First-principles data

formula & system & functional & remark & In 3d5/2 binding energy (referenced to the vacuum level of the adsorbate-free surface, calibrated to one measured line) [eV] \\
\hline
hydroxylated bixbyite In2O3(111), with 3.4 bridging OH per nm² & surface In atom (bonded to 5 O; 1.5 Å below the adsorbate-free surface's top heavy atom) beside the adsorbed product of the step O-ZnEt* + H2O → O-Zn(OH)* + C2H6 (earlier: ZnEt2 binds at O-H and loses Et as C2H6), coverage 0.56 per nm² & r2SCAN ΔSCF on r2SCAN+rVV10 geometries & its lab check passed, but had no case like this; its calibration, in a metal, may not carry over; the product may have lower forms & 448.77 \\